Relaxed structures from a DFT study of W on Si's site at the Si core of the 90° Shockley partial in SiC (F-43m)

They can include metastable forms and reference structures, such as a clean host or a free molecule. Learned potentials proposed many of the starting structures, and made any amorphous part.

The defect in the dipole's cell (C288Si287W, charge -2), relaxed in r2SCAN:
576
Lattice="15.0888 -15.1411 0.0158 16.9147 15.1411 -0.0209 0 0 12.3218" pbc="T T T"
C 8.442 -7.879 0.013
Si 15.608 -7.252 0.006
C 15.642 -5.364 0.009
C 20.926 -5.383 0.009
Si 22.697 -4.786 0.026
Si 6.594 -4.706 0.006
Si 12.084 -4.701 0.003
Si 17.429 -4.734 0.007
C 22.751 -2.9 0.027
C 27.845 -2.913 0.005
C 12.187 -2.821 0.006
C 17.538 -2.847 0.007
Si 8.311 -2.153 0.017
Si 14.034 -2.184 0.01
C 14.349 -0.309 0.034
Si 16.122 0.324 0.011
Si 10.882 0.513 0.017
C 16.3 2.214 0.008
C 27.272 2.161 0.001
C 11.101 2.367 0.005
Si 18.092 2.842 0.001
Si 12.845 2.902 0.009
C 18.164 4.735 0.004
C 23.553 4.683 0.027
C 12.882 4.773 0.012
Si 25.353 5.336 0.002
Si 9.356 5.393 -0.003
Si 14.64 5.38 0.007
Si 19.955 5.352 0.005
C 9.343 7.25 0.007
C 14.642 7.26 0.009
C 19.968 7.251 0.001
Si 11.107 7.856 0.025
Si 16.404 7.888 0
Si 21.755 7.883 0.003
C 16.363 9.777 -0.006
C 21.724 9.781 -0.009
Si 12.827 10.357 0.006
Si 18.126 10.409 -0.011
C 7.813 -0.359 0.102
Si 23.546 2.757 0.064
C 11.082 9.72 0.051
Si 24.52 -2.322 0.171
C 25.058 -0.497 0.603
C 26.593 -0.491 1.312
Si 8.807 0.546 1.31
C 13.058 -12.931 1.537
Si 14.823 -12.294 1.537
C 14.743 -10.405 1.542
C 20.037 -10.369 1.526
Si 11.132 -9.793 1.546
Si 16.513 -9.773 1.54
C 11.126 -7.875 1.543
C 16.493 -7.887 1.544
C 21.776 -7.876 1.544
Si 18.265 -7.256 1.542
Si 12.928 -7.245 1.548
C 18.291 -5.374 1.546
C 7.546 -5.303 1.544
Si 20.064 -4.754 1.549
Si 9.366 -4.662 1.521
C 20.148 -2.87 1.544
C 3.818 -2.819 1.545
C 9.415 -2.754 1.48
Si 16.694 -2.204 1.548
Si 5.604 -2.142 1.55
Si 11.335 -2.14 1.528
C 22.175 -0.382 1.493
C 16.956 -0.32 1.544
Si 3.483 0.34 1.537
Si 18.77 0.309 1.509
Si 30.181 0.315 1.496
C 3.264 2.226 1.519
C 18.972 2.199 1.535
C 8.446 2.359 1.503
Si 26.271 2.732 1.548
Si 15.436 2.846 1.547
Si 20.8 2.803 1.536
Si 4.99 2.901 1.505
Si 10.217 2.937 1.531
C 15.504 4.738 1.547
C 20.853 4.709 1.544
C 26.247 4.67 1.535
C 10.228 4.797 1.549
Si 6.703 5.409 1.515
Si 11.997 5.379 1.55
Si 17.281 5.365 1.543
C 17.293 7.259 1.541
C 22.668 7.25 1.546
Si 13.75 7.872 1.549
Si 19.072 7.888 1.539
C 13.714 9.752 1.549
C 19.038 9.785 1.531
Si 15.461 10.396 1.534
Si 20.818 10.428 1.529
C 15.37 12.283 1.518
Si 17.109 12.931 1.512
C 16.899 14.823 1.492
Si 23.548 -7.291 1.557
Si 7.544 -7.23 1.557
C 23.541 -5.442 1.564
C 12.96 -5.347 1.551
Si 25.29 -4.836 1.628
Si 14.768 -4.724 1.551
C 14.877 -2.837 1.557
Si 21.921 -2.272 1.557
Si 26.963 -2.327 1.552
C 5.306 -0.257 1.571
C 11.714 -0.287 1.557
Si 13.484 0.33 1.55
C 13.66 2.222 1.551
Si 22.657 5.328 1.566
C 11.992 7.247 1.561
C 25.262 -2.992 1.716
C 24.388 2.109 1.655
Si 23.921 0.233 1.869
Si 8.606 -2.097 3.039
C 9.136 -0.278 2.96
C 29.281 -0.333 2.997
Si 21.343 0.268 3.024
Si 27.404 0.268 2.956
Si 7.573 2.974 3.028
Si 14.463 12.918 3.049
C 15.716 -12.926 3.078
Si 17.469 -12.288 3.079
C 12.052 -10.415 3.084
C 17.399 -10.404 3.081
Si 13.837 -9.776 3.083
Si 19.155 -9.763 3.078
C 8.442 -7.884 3.094
C 13.822 -7.883 3.087
C 19.133 -7.891 3.084
Si 15.608 -7.254 3.086
Si 20.895 -7.271 3.086
Si 10.236 -7.224 3.086
C 15.641 -5.367 3.09
C 20.902 -5.415 3.09
C 10.254 -5.305 3.08
Si 22.666 -4.844 3.097
Si 12.076 -4.694 3.093
Si 17.429 -4.737 3.088
Si 6.65 -4.635 3.085
C 22.675 -3.018 3.093
C 17.533 -2.852 3.088
C 27.847 -2.901 3.099
C 12.156 -2.797 3.106
C 6.64 -2.668 3.077
Si 2.86 -2.2 3.073
Si 14.015 -2.186 3.098
Si 19.322 -2.225 3.083
C 2.611 -0.309 3.056
C 14.276 -0.304 3.118
C 19.554 -0.337 3.065
Si 0.82 0.323 3.052
Si 16.096 0.322 3.091
Si 10.887 0.353 3.106
C 11.027 2.24 3.075
C 16.292 2.211 3.087
C 21.666 2.157 3.098
C 27.248 2.166 3.06
C 5.821 2.357 3.057
Si 18.091 2.837 3.078
Si 29.036 2.826 3.053
Si 12.798 2.853 3.085
C 12.854 4.737 3.091
C 18.165 4.734 3.081
C 23.551 4.682 3.127
C 7.579 4.822 3.056
Si 25.354 5.331 3.084
Si 9.349 5.399 3.081
Si 14.623 5.36 3.086
Si 19.96 5.355 3.083
C 14.631 7.245 3.087
C 9.34 7.255 3.089
C 19.978 7.263 3.078
Si 11.108 7.846 3.106
Si 16.397 7.88 3.081
Si 21.771 7.903 3.081
C 11.09 9.701 3.132
C 16.357 9.769 3.074
C 21.759 9.827 3.07
Si 12.825 10.358 3.094
Si 18.121 10.404 3.068
C 18.019 12.293 3.054
Si 6.016 0.503 3.163
Si 23.535 2.759 3.184
Si 24.355 -2.347 3.268
C 23.85 -0.514 3.731
Si 8.101 0.524 4.238
C 22.311 -0.502 4.407
C 26.738 -0.378 4.543
C 8.435 2.332 4.549
C 13.039 -12.935 4.615
Si 14.812 -12.298 4.619
C 14.737 -10.408 4.624
C 20.033 -10.367 4.63
Si 11.15 -9.772 4.629
Si 16.509 -9.775 4.624
C 11.137 -7.865 4.628
C 16.489 -7.89 4.627
C 21.777 -7.875 4.629
Si 18.261 -7.26 4.627
Si 23.547 -7.283 4.643
Si 7.543 -7.23 4.633
Si 12.933 -7.238 4.628
C 18.287 -5.382 4.63
C 23.543 -5.427 4.649
C 7.545 -5.301 4.627
C 12.963 -5.343 4.632
Si 20.058 -4.768 4.629
Si 9.359 -4.653 4.63
Si 14.77 -4.724 4.631
C 20.136 -2.895 4.626
C 3.797 -2.835 4.608
C 14.875 -2.838 4.636
C 9.394 -2.732 4.635
Si 21.904 -2.328 4.615
Si 26.958 -2.271 4.63
Si 16.691 -2.205 4.629
Si 5.566 -2.145 4.603
C 5.148 -0.285 4.619
C 16.933 -0.321 4.628
Si 3.409 0.331 4.612
Si 18.74 0.312 4.608
Si 30.15 0.311 4.559
C 3.254 2.226 4.608
C 13.639 2.221 4.634
C 18.956 2.203 4.621
Si 15.426 2.842 4.625
Si 20.779 2.817 4.622
Si 26.342 2.81 4.634
Si 4.982 2.905 4.61
Si 10.197 2.893 4.61
C 15.497 4.733 4.626
C 20.845 4.719 4.627
C 26.283 4.713 4.619
C 10.219 4.764 4.619
Si 22.65 5.34 4.646
Si 6.701 5.407 4.603
Si 11.987 5.364 4.633
Si 17.277 5.36 4.622
C 11.987 7.234 4.643
C 17.289 7.253 4.62
C 22.665 7.257 4.626
Si 13.746 7.863 4.629
Si 19.069 7.882 4.617
C 13.713 9.74 4.627
C 19.032 9.777 4.608
Si 15.457 10.393 4.612
Si 20.81 10.418 4.606
C 15.362 12.284 4.595
Si 17.101 12.929 4.589
C 16.878 14.823 4.563
Si 25.299 -4.826 4.686
C 25.277 -2.973 4.74
Si 11.291 -2.142 4.668
C 11.573 -0.263 4.73
Si 13.429 0.339 4.669
C 24.562 2.143 4.739
Si 24.991 0.261 4.951
C 7.793 -0.264 5.902
Si 21.515 0.259 6.049
C 6.51 -2.807 6.147
Si 8.3 -2.106 6.089
C 19.642 -0.34 6.103
C 29.363 -0.337 6.119
Si 0.801 0.318 6.142
Si 6.023 0.344 6.118
Si 27.569 0.266 6.077
C 5.881 2.244 6.125
C 21.697 2.157 6.138
Si 29.046 2.835 6.15
Si 7.599 2.934 6.107
C 7.581 4.792 6.133
C 21.724 9.784 6.149
Si 18.118 10.402 6.146
C 18.014 12.291 6.132
Si 14.468 12.908 6.138
C 15.711 -12.928 6.161
Si 17.466 -12.29 6.163
C 12.056 -10.41 6.169
C 17.399 -10.403 6.166
Si 13.839 -9.774 6.168
Si 19.157 -9.758 6.169
C 8.442 -7.88 6.174
C 13.822 -7.88 6.169
C 19.14 -7.881 6.17
Si 15.608 -7.252 6.169
Si 20.908 -7.258 6.171
Si 10.235 -7.224 6.17
C 15.642 -5.365 6.171
C 20.926 -5.384 6.174
C 10.257 -5.305 6.167
Si 22.697 -4.787 6.188
Si 6.595 -4.697 6.162
Si 12.08 -4.696 6.177
Si 17.43 -4.735 6.169
C 22.752 -2.901 6.188
C 27.843 -2.916 6.166
C 12.171 -2.805 6.192
C 17.538 -2.849 6.166
Si 2.854 -2.205 6.15
Si 14.02 -2.191 6.181
Si 19.334 -2.222 6.157
C 2.589 -0.317 6.153
C 14.284 -0.31 6.188
Si 16.09 0.321 6.164
C 16.287 2.211 6.165
C 27.271 2.16 6.163
C 11.058 2.322 6.173
Si 18.085 2.839 6.159
Si 23.546 2.757 6.224
Si 12.819 2.883 6.176
C 18.159 4.732 6.163
C 23.554 4.682 6.186
C 12.865 4.756 6.175
Si 25.354 5.335 6.162
Si 9.349 5.386 6.157
Si 14.63 5.369 6.169
Si 19.953 5.35 6.165
C 9.341 7.243 6.163
C 19.966 7.249 6.16
C 14.634 7.251 6.169
Si 11.105 7.851 6.185
Si 16.397 7.881 6.16
Si 21.755 7.883 6.163
C 11.08 9.716 6.21
C 16.356 9.77 6.153
Si 12.825 10.354 6.166
Si 24.521 -2.323 6.332
Si 10.87 0.477 6.364
C 25.059 -0.498 6.764
Si 8.685 0.492 7.356
C 26.593 -0.492 7.473
C 8.473 2.341 7.626
C 13.056 -12.933 7.702
Si 14.821 -12.295 7.703
C 14.742 -10.406 7.706
C 20.045 -10.398 7.699
Si 11.131 -9.794 7.711
Si 16.512 -9.774 7.706
C 11.126 -7.875 7.711
C 16.492 -7.888 7.708
C 21.779 -7.892 7.707
Si 18.264 -7.256 7.709
Si 23.548 -7.297 7.718
Si 7.543 -7.231 7.713
Si 12.929 -7.245 7.711
C 18.291 -5.374 7.709
C 23.54 -5.446 7.724
C 7.536 -5.304 7.702
C 12.962 -5.348 7.715
Si 20.064 -4.755 7.712
Si 14.77 -4.725 7.712
Si 9.345 -4.622 7.687
C 20.149 -2.871 7.705
C 3.784 -2.842 7.693
C 14.88 -2.838 7.716
C 9.352 -2.658 7.652
Si 21.921 -2.272 7.717
Si 26.963 -2.328 7.714
Si 5.555 -2.184 7.688
Si 16.696 -2.204 7.705
Si 11.306 -2.117 7.731
C 22.175 -0.382 7.652
C 5.248 -0.302 7.673
C 16.958 -0.32 7.686
Si 3.458 0.323 7.68
Si 18.771 0.309 7.659
Si 30.177 0.313 7.665
C 3.274 2.215 7.681
C 13.66 2.225 7.715
C 18.972 2.199 7.691
Si 26.271 2.732 7.71
Si 15.435 2.846 7.708
Si 20.8 2.802 7.694
Si 5.017 2.861 7.674
Si 10.221 2.953 7.707
C 15.502 4.737 7.708
C 20.852 4.707 7.703
C 26.246 4.67 7.697
C 10.228 4.804 7.707
Si 22.656 5.327 7.725
Si 6.709 5.386 7.681
Si 11.998 5.383 7.716
Si 17.279 5.362 7.703
C 11.991 7.248 7.722
C 22.665 7.247 7.706
C 17.288 7.255 7.701
Si 13.749 7.873 7.711
Si 19.066 7.88 7.698
C 13.712 9.751 7.709
C 19.025 9.774 7.689
Si 15.46 10.394 7.695
Si 20.801 10.408 7.686
C 15.367 12.281 7.679
Si 17.105 12.928 7.674
C 16.891 14.821 7.668
Si 25.289 -4.838 7.788
C 11.716 -0.274 7.827
Si 13.49 0.334 7.755
C 24.388 2.109 7.816
C 25.262 -2.993 7.876
Si 23.921 0.233 8.028
C 7.926 -0.253 8.915
Si 27.403 0.267 9.12
C 15.726 -12.929 9.24
Si 17.482 -12.296 9.239
C 12.052 -10.417 9.246
C 17.403 -10.411 9.243
Si 13.837 -9.778 9.245
Si 19.162 -9.777 9.241
C 13.823 -7.885 9.247
C 19.136 -7.9 9.246
Si 15.608 -7.254 9.247
Si 20.898 -7.28 9.247
Si 10.23 -7.211 9.247
C 15.643 -5.366 9.25
C 10.244 -5.274 9.238
Si 6.602 -4.691 9.242
Si 17.429 -4.734 9.248
C 6.528 -2.796 9.227
C 17.536 -2.849 9.246
Si 2.861 -2.209 9.235
Si 19.323 -2.223 9.242
Si 8.332 -2.087 9.153
C 2.637 -0.318 9.228
C 19.555 -0.335 9.22
C 29.28 -0.334 9.164
Si 0.835 0.32 9.221
Si 16.132 0.323 9.243
Si 21.343 0.269 9.182
Si 6.138 0.361 9.176
C 5.9 2.239 9.204
C 16.305 2.213 9.243
C 27.247 2.166 9.222
C 11.077 2.325 9.241
Si 18.097 2.838 9.237
Si 29.035 2.824 9.216
Si 7.62 2.911 9.193
C 18.166 4.732 9.241
C 7.593 4.781 9.216
Si 19.957 5.349 9.243
Si 25.353 5.333 9.244
Si 9.353 5.397 9.248
C 9.34 7.254 9.249
C 14.637 7.255 9.249
C 19.969 7.25 9.238
Si 16.4 7.884 9.242
Si 21.757 7.883 9.241
C 16.358 9.772 9.235
C 21.728 9.788 9.228
Si 18.119 10.402 9.229
C 18.019 12.292 9.216
Si 14.464 12.918 9.212
C 8.441 -7.88 9.253
C 20.903 -5.42 9.251
Si 22.667 -4.847 9.257
Si 12.077 -4.69 9.253
C 22.675 -3.02 9.253
C 27.847 -2.901 9.261
C 12.164 -2.804 9.262
Si 14.028 -2.179 9.259
C 14.35 -0.305 9.267
C 21.666 2.157 9.258
Si 23.535 2.759 9.345
Si 12.831 2.888 9.253
C 23.55 4.682 9.287
C 12.874 4.765 9.255
Si 14.635 5.374 9.25
Si 11.109 7.848 9.269
C 11.09 9.703 9.293
Si 12.825 10.359 9.256
Si 24.354 -2.347 9.429
Si 10.917 0.446 9.421
C 23.848 -0.514 9.891
C 22.309 -0.502 10.567
C 26.736 -0.378 10.705
C 5.314 -0.298 10.747
W 8.739 0.343 10.709
Si 30.158 0.312 10.722
C 16.893 14.823 10.729
C 13.044 -12.936 10.776
Si 14.817 -12.299 10.778
C 14.739 -10.409 10.784
C 20.052 -10.398 10.777
Si 11.149 -9.771 10.787
Si 16.511 -9.777 10.782
C 11.137 -7.863 10.782
C 16.49 -7.891 10.786
C 21.781 -7.886 10.787
Si 18.261 -7.26 10.784
Si 23.55 -7.285 10.805
Si 7.542 -7.232 10.795
Si 12.934 -7.239 10.786
C 18.286 -5.38 10.788
C 23.543 -5.428 10.81
C 7.535 -5.304 10.785
C 12.967 -5.348 10.786
Si 20.058 -4.767 10.788
Si 25.299 -4.826 10.848
Si 14.772 -4.723 10.79
Si 9.339 -4.615 10.773
C 20.135 -2.893 10.786
C 3.798 -2.839 10.776
C 14.885 -2.838 10.793
C 9.336 -2.621 10.763
Si 21.903 -2.328 10.775
Si 26.958 -2.271 10.791
Si 5.575 -2.187 10.771
Si 16.698 -2.201 10.788
Si 11.327 -2.107 10.807
C 16.957 -0.317 10.79
Si 3.5 0.325 10.754
Si 13.54 0.339 10.82
Si 18.751 0.314 10.769
C 3.287 2.215 10.759
C 13.677 2.232 10.793
C 18.961 2.205 10.782
C 8.468 2.364 10.75
Si 20.781 2.818 10.784
Si 26.341 2.811 10.795
Si 5.03 2.859 10.753
Si 10.229 2.923 10.783
Si 15.448 2.851 10.787
C 15.511 4.742 10.788
C 20.845 4.718 10.788
C 26.281 4.715 10.779
C 10.235 4.798 10.784
Si 22.65 5.338 10.808
Si 6.714 5.389 10.759
Si 12 5.383 10.796
Si 17.285 5.364 10.783
C 11.995 7.25 10.805
C 17.293 7.257 10.781
C 22.663 7.254 10.788
Si 13.753 7.872 10.791
Si 19.069 7.881 10.779
C 13.717 9.748 10.789
C 19.03 9.777 10.77
Si 15.462 10.398 10.775
Si 20.807 10.409 10.768
C 15.369 12.289 10.758
Si 17.109 12.931 10.754
C 25.277 -2.973 10.902
C 11.806 -0.288 10.877
C 24.561 2.143 10.9
Si 24.989 0.261 11.112
Si 21.515 0.259 12.213
Si 27.569 0.267 12.237
C 15.723 -12.928 12.315
Si 17.479 -12.293 12.312
C 12.056 -10.409 12.327
C 17.404 -10.405 12.318
Si 13.84 -9.773 12.326
Si 19.162 -9.759 12.311
C 13.822 -7.88 12.328
C 19.142 -7.881 12.32
Si 20.909 -7.257 12.325
Si 10.235 -7.222 12.319
C 10.257 -5.301 12.303
C 6.513 -2.826 12.32
Si 2.877 -2.201 12.319
Si 19.334 -2.22 12.319
C 2.659 -0.31 12.303
C 19.642 -0.339 12.27
C 29.363 -0.337 12.277
Si 0.836 0.321 12.295
Si 6.095 0.36 12.316
C 5.888 2.246 12.304
C 21.697 2.158 12.301
Si 29.047 2.835 12.308
Si 7.597 2.947 12.289
C 7.587 4.802 12.304
C 18.03 12.3 12.298
Si 14.47 12.91 12.299
